- amorphous phase of InGaZnO4 (3 K/ps quench), Zn atom (bonded to 4 O; 3.16 Å from the defect) at interstitial H (charge -1; as a hydroxyl; nearest metals Ga at 2.6 Å, Ga at 2.6 Å, Zn at 3.1 Å, Zn at 3.1 Å and Zn at 3.2 Å): DFT-r2SCAN (remark: not checked against measurements; a learned potential made the glass; metals trap two of the electrons, and in HSE06 such forms are almost never as stable as charge +1; includes a lasting rearrangement of the glass; without the cell's charged background, about 0.2 eV higher per unit of positive charge; with the core hole its sign may differ) initial-state zinc 1s core-electron binding energy minus its mean value in the film without defects 0.08 eV, Zn 1s BE shift (initial state only, same atom, defective minus pristine) 0.22 eV